Computed values

Q: What does r2SCAN-D4//ωB97X-D3(BJ) give for the gas-phase dissociation AlMe3(NHMe2) → AlMe3 + HNMe2 (remark: not checked against measurements)?
A: The D_0 is 1.19 eV.

Task: estimate the r2SCAN-D4//ωB97X-D3(BJ) result for the gas-phase dissociation SnH3(tBu) → SnH3 + tBu (remark: not checked against measurements).
Answer: D_0 2.16 eV